Calculations on LiTi<sub>2</sub>N<sub>3</sub> (space group C2/m) with r2SCAN meta-GGA yield a B<sub>0</sub> of 211 GPa.
Calculations on a Na<sub>2</sub>BaW<sub>2</sub>O<sub>8</sub>(01-12) slab (space group R-3) with r2SCAN meta-GGA yield a surface energy σ of 0.31 J/m2.
Calculations on MgZn<sub>4</sub>InAlO<sub>8</sub> (space group Pm) with r2SCAN meta-GGA yield a shear modulus G of 55 GPa and an E-modulus of 148 GPa.
With HSE06 hybrid DFT, we obtain for SrTe<sub>3</sub> (space group P-42<sub>1</sub>m) a theoretical E<sub>gap</sub> of 1.23 eV.
Calculations on weberite-type Y<sub>3</sub>TaO<sub>7</sub> (space group C222<sub>1</sub>) with r2SCAN meta-GGA yield a magnetic moment per atom of 0.00 Bohr magnetons per atom.
With r2SCAN meta-GGA, we obtain for beryllium silicate (space group I-42m) a D<sub>calc</sub> of 3.06 g/cc, a formation energy with respect to competing phases of 114 meV atom⁻¹ and a cohesive energy of 6.27 eV per atom. Measurements on Be2SiO4 (phenacite, R-3) find a density of 2.96 g/cm³ (from X-ray cell).
With r2SCAN meta-GGA, we obtain for Li<sub>2</sub>TiS<sub>3</sub> (space group P-1) a shear modulus G of 37 GPa and an E-modulus of 90 GPa.
With Boltzmann equation in r2SCAN, we obtain for gallium nitride (space group P4<sub>2</sub>/mnm) a Wigner coherence term as a fraction of the total lattice thermal conductivity at 300 K (r2SCAN, Boltzmann transport) of 0.10 %, a max-to-min anisotropy ratio of the phonon thermal conductivity at 300 K from r²SCAN BTE calculations of 1.44, a r2SCAN phonon thermal conductivity κ<sub>ph</sub> in the direction of poorest heat conduction at 300 K of 138.2 W m⁻¹ K⁻¹, a mean relative spectral width of the phonon modes at 300 K from Boltzmann transport theory at the r²SCAN level of 0.54 % and a directionally averaged lattice thermal conductivity κ<sub>L</sub> at 300 K from the r2SCAN phonon BTE of 158.50 W m⁻¹ K⁻¹. As measured, GaN (phase not stated) has a thermal conductivity of 2.3 W/(cm K) (single crystal, freestanding bulk, low dislocation density).
With DD-RSH-CAM with spin-orbit coupling, we obtain for K<sub>6</sub>Ni<sub>3</sub>Sb<sub>2</sub>P<sub>4</sub> (space group Cmcm) a theoretical E<sub>gap</sub> of 1.53 eV.
With HSE06, on the structure from r2SCAN+rVV10, of the electrons alone, at long wavelengths, we obtain for MoTeSe (space group Pm) a HSE06-calculated refractive-index anisotropy Δn of 1.428 and an index of refraction calculated with HSE06 of 3.682.
With r2SCANh, we obtain for La<sub>6</sub>Ag<sub>3</sub>ZnIn<sub>3</sub>Se<sub>16</sub> (space group R3c) a magnetic moment per atom of 0.00 Bohr magnetons per atom.
Calculations on YRhN2 (space group R-3m) with r2SCAN meta-GGA yield a shear modulus G of 155 GPa and an E-modulus of 381 GPa.